With r²SCAN+rVV10, we obtain for a neutral vacancy on the oxygen sublattice (next to 2 Ti) in tetragonal BaO3Ti in P4mm (30-atom supercell) (remark: doubtful: the moment doesn't fit the electron count, so bands are partly filled on this k-mesh) a total magnetic moment per cell of 1.266 Bohr magnetons and a highest spin moment of any atom of 0.196 Bohr magnetons. Calculations on a neutral vacancy on the arsenic sublattice (site 4 of 4) in AlAs4In5P2 in P3m1 (48-atom supercell) with r²SCAN (remark: doubtful: the moment doesn't fit the electron count, so bands are partly filled on this k-mesh) yield a total magnetic moment per cell of 0.556 Bohr magnetons and a highest spin moment of any atom of 0.054 Bohr magnetons. Calculations on a magnesium-on-calcium substitution (6-fold site) in Ca4IrO6 in R-3c (substitution level 1/16) with r²SCAN yield a total magnetic moment per cell of 4 Bohr magnetons and a highest spin moment of any atom of 0.619 Bohr magnetons. With rVV10, we obtain for a titanium-on-arsenic substitution (3-fold site) in As2Se3 in C2/m (substitution level 1/12) (remark: doubtful) a total magnetic moment per cell of 0.247 Bohr magnetons and a highest spin moment of any atom of 0.118 Bohr magnetons. With r²SCAN, we obtain for a neutral vacancy on the germanium sublattice (site 9 of 9) in Ge9Sn7 in P3m1 (48-atom supercell) (remark: doubtful: the moment doesn't fit the electron count, so bands are partly filled on this k-mesh) a total magnetic moment per cell of 0.667 Bohr magnetons and a highest spin moment of any atom of 0.096 Bohr magnetons. With LDA, we obtain for a neutral vacancy on the germanium sublattice (site 7 of 10) in Ge5Si2 in Cm (42-atom supercell) (remark: doubtful) a total magnetic moment per cell of 0.000 Bohr magnetons. With optB88-vdW, we obtain for a germanium-on-gallium substitution in GaNaTe2 in I-42d (substitution level 1/8) (remark: doubtful: the moment doesn't fit the electron count, so bands are partly filled on this k-mesh) a total magnetic moment per cell of 0.746 Bohr magnetons and a highest spin moment of any atom of 0.093 Bohr magnetons. With rev-vdW-DF2+U, we obtain for a vanadium-on-silicon substitution in O5SiW in C2/c (substitution level 1/4) a total magnetic moment per cell of 1 Bohr magnetons and a highest spin moment of any atom of 0.573 Bohr magnetons. Calculations on an iron-on-palladium substitution in B2 InPd (Fe doping level: 12.5%) with mTASK (remark: doubtful) yield a total magnetic moment per cell of 2.579 Bohr magnetons. With GGA-PBEsol, we obtain for a nitrogen-on-phosphorus substitution in a sheet of CrO5P (substitution level 1/4) a total magnetic moment per cell of 4 Bohr magnetons and a highest spin moment of any atom of 0.775 Bohr magnetons. With r²SCAN, we obtain for a manganese-on-cadmium substitution in CCdN2 in R-3m (Mn doping level: 25%) a total magnetic moment per cell of 5 Bohr magnetons and a highest spin moment of any atom of 4.427 Bohr magnetons. With r²SCAN, we obtain for a neutral iron-on-copper antisite defect in CuFePt6 in Fm-3m (32-atom supercell) (remark: not the ground state; doubtful) a total magnetic moment per cell of 22.55 Bohr magnetons. Calculations on a fluorine-on-oxygen substitution (site 1 of 2) in O5Rb4Rh in I4 (substitution level 1/15) with N12 yield a total magnetic moment per cell of 7.999 Bohr magnetons and a highest spin moment of any atom of 1.242 Bohr magnetons. With LDA, we obtain for an indium-on-germanium substitution (site 7 of 9) in Ge9SiSn2 in P3m1 (substitution level 1/36) (remark: doubtful) a total magnetic moment per cell of 0.000 Bohr magnetons and a highest spin moment of any atom of 0.000 Bohr magnetons. With LDA, we obtain for a neutral F vacancy in KBrF4 in I4/mcm (24-atom cell) a total magnetic moment per cell of 1 Bohr magnetons and a highest spin moment of any atom of 0.406 Bohr magnetons. With r²SCAN+rVV10, we obtain for an arsenic-on-sulfur substitution (site 1 of 2) in S2TeZn3 in Cc (substitution level 1/12) (remark: doubtful: the moment doesn't fit the electron count, so bands are partly filled on this k-mesh) a total magnetic moment per cell of 0.889 Bohr magnetons and a highest spin moment of any atom of 0.182 Bohr magnetons. Calculations on P substituting for O (site 2 of 3) in CaSeO3 in P21/c (1 in 24) with LDA yield a total magnetic moment per cell of 1.001 Bohr magnetons and a highest spin moment of any atom of 0.321 Bohr magnetons. With r²SCAN+rVV10, we obtain for a lead-on-indium substitution in AgCl6Fr2In in Fm-3m (substitution level 1/4) (remark: doubtful) a total magnetic moment per cell of 0.250 Bohr magnetons and a highest spin moment of any atom of 0.028 Bohr magnetons. With r²SCAN+rVV10, we obtain for a phosphorus-on-oxygen substitution in alpha-O2Te in P4_12_12 (P doping level: 3.12%) a total magnetic moment per cell of 1 Bohr magnetons and a highest spin moment of any atom of 0.471 Bohr magnetons. Calculations on Cu substituting for Mg in SrMg2F6 in P-31m (1 in 6) with GGA-PBEsol yield a total magnetic moment per cell of 1 Bohr magnetons and a highest spin moment of any atom of 0.725 Bohr magnetons. Calculations on a neutral vacancy on the lithium sublattice in Cl2LiRb in Cmcm (48-atom supercell) with GGA-PBEsol yield a total magnetic moment per cell of 0.938 Bohr magnetons and a highest spin moment of any atom of 0.113 Bohr magnetons. With TM, we obtain for Fe substituting for Se (site 2 of 2) in γ-GaSe in R3m (1 in 14) (remark: doubtful: the moment doesn't fit the electron count, so bands are partly filled on this k-mesh) a total magnetic moment per cell of 2.331 Bohr magnetons and a highest spin moment of any atom of 2.598 Bohr magnetons. Calculations on a lutetium-on-barium substitution (6-fold site) in palmierite-type Ba3Nb2O8 in R-3m (substitution level 1/12) with LDA (remark: doubtful) yield a total magnetic moment per cell of 0.002 Bohr magnetons and a highest spin moment of any atom of 0.000 Bohr magnetons. Calculations on a neutral vacancy on the gallium sublattice in Cr2GaSe4 in Fd-3m (28-atom supercell) with HISS yield a total magnetic moment per cell of 24.89 Bohr magnetons and a highest spin moment of any atom of 3.249 Bohr magnetons. With GGA-PBEsol, we obtain for a neutral vacancy on the titanium sublattice (site 1 of 3) in O8Ti4V in C2/m (26-atom supercell) (remark: doubtful) a total magnetic moment per cell of 3.267 Bohr magnetons. Calculations on a bismuth-on-germanium substitution in chalcopyrite CdGeP2 in I-42d (substitution level 1/10) with MGGAC yield a total magnetic moment per cell of 1 Bohr magnetons and a highest spin moment of any atom of 0.110 Bohr magnetons. With GGA-PBEsol, we obtain for a neutral Ba vacancy (11-fold site) in Ba2TiSe4 in P21/m (28-atom cell) (remark: doubtful) a total magnetic moment per cell of 0.386 Bohr magnetons and a highest spin moment of any atom of 0.054 Bohr magnetons. Calculations on a tungsten-on-tantalum substitution in triple perovskite Ba3CoO9Ta2 (substitution level 1/4) with BEEF-vdW yield a total magnetic moment per cell of 5.003 Bohr magnetons and a highest spin moment of any atom of 2.416 Bohr magnetons. With r²SCAN+rVV10, we obtain for Bi substituting for Te (next to 4 Y) in SrY2Te4 in Cmcm (1 in 16) a total magnetic moment per cell of 1 Bohr magnetons and a highest spin moment of any atom of 0.429 Bohr magnetons. With GGA-PBEsol, we obtain for a bismuth-on-silicon substitution (site 3 of 6) in GeSi6Sn3 in Cm (substitution level 1/18) (remark: doubtful) a total magnetic moment per cell of 0.227 Bohr magnetons and a highest spin moment of any atom of 0.023 Bohr magnetons. With r²SCAN, we obtain for N substituting for O (site 4 of 6) in RbMnO2 in P-1 (1 in 12) (remark: not the ground state) a total magnetic moment per cell of 23 Bohr magnetons and a highest spin moment of any atom of 3.352 Bohr magnetons. With EV93, we obtain for a platinum-on-molybdenum substitution in ε-MoO3 (Pt doping level: 12.5%) a total magnetic moment per cell of 2 Bohr magnetons and a highest spin moment of any atom of 0.826 Bohr magnetons.